* surface reaction RuCl4(ads) + AlH3(ads) → AlH3Cl(ads) + RuCl3(ads) on Ru(0001): harmonic transition-state theory on optB88-vdW//rev-vdW-DF2 (remark: the same calculation in rev-vdW-DF2 missed its lab check on barriers; the saddle is only one stage's, and another may be higher; DFT didn't follow the whole path) 200 °C forward rate constant per site at unit coverages, log10(k/s⁻¹) 8.5, 300 °C forward rate constant per site at unit coverages, log10(k/s⁻¹) 9.2, 400 °C forward rate constant per site at unit coverages, log10(k/s⁻¹) 9.7, log₁₀(k_−1/s⁻¹), reverse step, per site with θ = 1 for each reacting adsorbate, T = 300 °C 4.3
* MoOCl3* → MoOCl2* + Cl* on Mo(321): harmonic transition-state theory on r2SCAN+rVV10//rev-vdW-DF2 (remark: the same calculation in rev-vdW-DF2 missed its lab check on barriers; it probably has a faster way to split; no saddle, as the path falls straight to the products) log10 of the rate constant of the forward reaction in s⁻¹ at 200 °C 12.6, log10 of the rate constant of the forward reaction in s⁻¹ at 300 °C 12.6, log10 of the rate constant of the forward reaction in s⁻¹ at 400 °C 12.6, log₁₀(k_−1/s⁻¹), reverse step, per site with θ = 1 for each reacting adsorbate, T = 300 °C 5.4, common logarithm of the reaction probability per molecule striking the surface from the gas at 300 °C 0.0